Within r2SCAN, the (1 0 0) face of intermetallic Sc<sub>6</sub>Pt<sub>5</sub>Ag [Immm] is found to have an E<sub>vac</sub> − E<sub>F</sub> of 3.6 eV.